Calculated properties

formula; symmetry; case; theory; result
monoclinic Y6Sn2BiSe3; C2/m; Sn-119 Mossbauer data; r2SCAN+rVV10; "tin isomer shift referenced to SnO2 or CaSnO3 1.88 mm/s; electric quadrupole splitting at the tin nucleus 0.04 mm/s; zz component of the Sn electric-field-gradient tensor in its principal axis system -0.50 ×10²¹ V/m²; asymmetry parameter η of the Sn EFG tensor 0.38"
tetragonal La2Zn4Ga3Sn; P-4m2; Sn-119 Mossbauer data; DFT-r2SCAN; "tin isomer shift referenced to SnO2 or CaSnO3 1.93 mm/s; electric quadrupole splitting at the tin nucleus 1.18 mm/s; zz component of the Sn electric-field-gradient tensor in its principal axis system -14.2 ×10²¹ V/m²; asymmetry parameter η of the Sn EFG tensor 0.00"
tetragonal IrCuSn4; I4/mcm; Sn-119 Mossbauer data; DFT-r2SCAN; "tin isomer shift referenced to SnO2 or CaSnO3 2.08 mm/s; electric quadrupole splitting at the tin nucleus 0.37 mm/s; zz component of the Sn electric-field-gradient tensor in its principal axis system -3.93 ×10²¹ V/m²; asymmetry parameter η of the Sn EFG tensor 0.96"
tetragonal SrCaSnCl6; P42nm; Sn-119 Mossbauer data; r2SCAN+rVV10; "tin isomer shift referenced to SnO2 or CaSnO3 4.40 mm/s; electric quadrupole splitting at the tin nucleus -0.17 mm/s; zz component of the Sn electric-field-gradient tensor in its principal axis system 1.96 ×10²¹ V/m²; asymmetry parameter η of the Sn EFG tensor 0.63"
tetragonal Ca2Pt3Ga4Sn; P-4m2; Sn-119 Mossbauer data; DFT-r2SCAN; "tin isomer shift referenced to SnO2 or CaSnO3 1.76 mm/s; electric quadrupole splitting at the tin nucleus 0.83 mm/s; zz component of the Sn electric-field-gradient tensor in its principal axis system -9.98 ×10²¹ V/m²; asymmetry parameter η of the Sn EFG tensor 0.00"
La6PtSn2; P-62m; 119Sn Mössbauer spectrum; DFT-r2SCAN; tin isomer shift referenced to SnO2 or CaSnO3 1.88 mm/s
SrSnO3; P4/mbm; 119Sn Mössbauer spectrum; DFT-r2SCAN; "tin isomer shift referenced to SnO2 or CaSnO3 0.01 mm/s; electric quadrupole splitting at the tin nucleus -0.15 mm/s; zz component of the Sn electric-field-gradient tensor in its principal axis system 1.79 ×10²¹ V/m²; asymmetry parameter η of the Sn EFG tensor 0.00"
orthorhombic Ir2ZnSn2; Immm; Sn-119 Mossbauer data; DFT-r2SCAN; "tin isomer shift referenced to SnO2 or CaSnO3 1.57 mm/s; electric quadrupole splitting at the tin nucleus 0.54 mm/s; zz component of the Sn electric-field-gradient tensor in its principal axis system -6.50 ×10²¹ V/m²; asymmetry parameter η of the Sn EFG tensor 0.12"
SrZnSn; P63/mmc; 119Sn Mössbauer spectrum; DFT-r2SCAN; "tin isomer shift referenced to SnO2 or CaSnO3 1.75 mm/s; electric quadrupole splitting at the tin nucleus 0.38 mm/s; zz component of the Sn electric-field-gradient tensor in its principal axis system -4.53 ×10²¹ V/m²; asymmetry parameter η of the Sn EFG tensor 0.00"
Zr2Rh2Sn; P4/mbm; 119Sn Mössbauer spectrum; DFT-r2SCAN; "tin isomer shift referenced to SnO2 or CaSnO3 1.66 mm/s; electric quadrupole splitting at the tin nucleus -0.90 mm/s; zz component of the Sn electric-field-gradient tensor in its principal axis system 10.8 ×10²¹ V/m²; asymmetry parameter η of the Sn EFG tensor 0.00"
Ba4SnP4; P42/nmc; 119Sn Mössbauer spectrum; r2SCAN+rVV10; "tin isomer shift referenced to SnO2 or CaSnO3 1.59 mm/s; electric quadrupole splitting at the tin nucleus 0.00 mm/s; zz component of the Sn electric-field-gradient tensor in its principal axis system 0.021 ×10²¹ V/m²; asymmetry parameter η of the Sn EFG tensor 0.00"
monoclinic BaSnTe2; P21/c; Sn-119 Mossbauer data; r2SCAN+rVV10; "tin isomer shift referenced to SnO2 or CaSnO3 3.03 mm/s; electric quadrupole splitting at the tin nucleus 1.06 mm/s; zz component of the Sn electric-field-gradient tensor in its principal axis system -12.1 ×10²¹ V/m²; asymmetry parameter η of the Sn EFG tensor 0.61"
monoclinic CrSn(SO4)2; C2/m; Sn-119 Mossbauer data; DFT-r2SCAN; "tin isomer shift referenced to SnO2 or CaSnO3 4.66 mm/s; electric quadrupole splitting at the tin nucleus 0.53 mm/s; zz component of the Sn electric-field-gradient tensor in its principal axis system -6.31 ×10²¹ V/m²; asymmetry parameter η of the Sn EFG tensor 0.34"
monoclinic NaCrSnS4; Pm; Sn-119 Mossbauer data; DFT-r2SCAN; "tin isomer shift referenced to SnO2 or CaSnO3 1.15 mm/s; electric quadrupole splitting at the tin nucleus -0.08 mm/s; zz component of the Sn electric-field-gradient tensor in its principal axis system 0.93 ×10²¹ V/m²; asymmetry parameter η of the Sn EFG tensor 0.22"
rhombohedral SnS2 (stannic sulfide); R-3m; Sn-119 Mossbauer data; r2SCAN+rVV10; "tin isomer shift referenced to SnO2 or CaSnO3 1.07 mm/s; electric quadrupole splitting at the tin nucleus -0.07 mm/s; zz component of the Sn electric-field-gradient tensor in its principal axis system 0.83 ×10²¹ V/m²; asymmetry parameter η of the Sn EFG tensor 0.00"
orthorhombic Pd3Au2Sn; Cmmm; Sn-119 Mossbauer data; DFT-r2SCAN; "tin isomer shift referenced to SnO2 or CaSnO3 1.52 mm/s; electric quadrupole splitting at the tin nucleus -0.16 mm/s; zz component of the Sn electric-field-gradient tensor in its principal axis system 1.96 ×10²¹ V/m²; asymmetry parameter η of the Sn EFG tensor 0.31"
orthorhombic AgIn3Sn; Fmmm; Sn-119 Mossbauer data; DFT-r2SCAN; "tin isomer shift referenced to SnO2 or CaSnO3 2.83 mm/s; electric quadrupole splitting at the tin nucleus -0.03 mm/s"
hexagonal V4SnGeN2; P-6m2; Sn-119 Mossbauer data; DFT-r2SCAN; "tin isomer shift referenced to SnO2 or CaSnO3 1.95 mm/s; electric quadrupole splitting at the tin nucleus 2.35 mm/s; zz component of the Sn electric-field-gradient tensor in its principal axis system -28.4 ×10²¹ V/m²; asymmetry parameter η of the Sn EFG tensor 0.00"
tetragonal La5SnTe4; I4/m; Sn-119 Mossbauer data; r2SCAN+rVV10; "tin isomer shift referenced to SnO2 or CaSnO3 1.96 mm/s; electric quadrupole splitting at the tin nucleus -0.29 mm/s; zz component of the Sn electric-field-gradient tensor in its principal axis system 3.55 ×10²¹ V/m²; asymmetry parameter η of the Sn EFG tensor 0.00"
orthorhombic MgCoSn; Pnma; Sn-119 Mossbauer data; DFT-r2SCAN; "tin isomer shift referenced to SnO2 or CaSnO3 1.72 mm/s; electric quadrupole splitting at the tin nucleus -1.76 mm/s; zz component of the Sn electric-field-gradient tensor in its principal axis system 20.1 ×10²¹ V/m²; asymmetry parameter η of the Sn EFG tensor 0.59"
Ba3Sn2MoO9; C2/m; 119Sn Mössbauer spectrum; DFT-r2SCAN; "tin isomer shift referenced to SnO2 or CaSnO3 0.03 mm/s; electric quadrupole splitting at the tin nucleus 0.15 mm/s; zz component of the Sn electric-field-gradient tensor in its principal axis system -1.85 ×10²¹ V/m²; asymmetry parameter η of the Sn EFG tensor 0.07"
Ba2SnN2; Cmce; 119Sn Mössbauer spectrum; DFT-r2SCAN; "tin isomer shift referenced to SnO2 or CaSnO3 1.87 mm/s; electric quadrupole splitting at the tin nucleus -2.06 mm/s; zz component of the Sn electric-field-gradient tensor in its principal axis system 24.6 ×10²¹ V/m²; asymmetry parameter η of the Sn EFG tensor 0.23"
rhombohedral HgSn2As2; R-3m; Sn-119 Mossbauer data; r2SCAN+rVV10; "tin isomer shift referenced to SnO2 or CaSnO3 2.19 mm/s; electric quadrupole splitting at the tin nucleus -0.15 mm/s; zz component of the Sn electric-field-gradient tensor in its principal axis system 1.80 ×10²¹ V/m²; asymmetry parameter η of the Sn EFG tensor 0.00"
rhombohedral Ag7SnTe6; R3; Sn-119 Mossbauer data; r2SCAN+rVV10; "tin isomer shift referenced to SnO2 or CaSnO3 2.67 mm/s; electric quadrupole splitting at the tin nucleus -0.06 mm/s; zz component of the Sn electric-field-gradient tensor in its principal axis system 0.75 ×10²¹ V/m²; asymmetry parameter η of the Sn EFG tensor 0.00"